Simulation summary

Formula & Symmetry & Case & Method & Remark & Mean electron mass [electron masses] \\
\hline
CdZn2Te3 & No. 20 & (100)-plane biaxial strain: +0.75% & PBE & - & 0.07 \\
In4P2AsSb & No. 5 & - & r2SCAN & doubtful: the gap is so narrow that the bands may be inverted & 0.02 \\
Ge2SiN4 & No. 11 & (001)-plane biaxial strain: +1% & LDA & - & 0.35 \\
Ta3NbO10 & Pm & - & PBEsol & - & 0.54 \\
PbCdSSe & No. 156 & - & LDA & - & 0.36 \\
Cd3ZnS2Se2 & No. 6 & - & r2SCAN & - & 0.13 \\
ordered MgSe0.8Te0.2 & No. 119 & - & PBEsol & - & 0.19 \\
TaVNb2O10 & No. 8 & P = 2.5 GPa & r2SCAN & doubtful: the cells may differ in a second way, such as a distortion that only some of them made, so their differences needn't come from the stated change & 0.72 \\